Simulation summary

According to PBEsol on HSE06 geometries, Mn at the Al position (Mn_{Al}) in AlN (charge -1, spin 5/2, about C3v symmetry, nucleus: Al with 4 N at 1.85 to 1.90 Å, 3.09 Å from the atom with the most spin, mean of 3 alike) (remark: the isotropic part lacks core polarization) has a ²⁷Al isotropic hyperfine coupling constant of 3.31 MHz and a ²⁷Al dipolar hyperfine coupling b (A∥ = a_iso + 2b) of 0.64 MHz.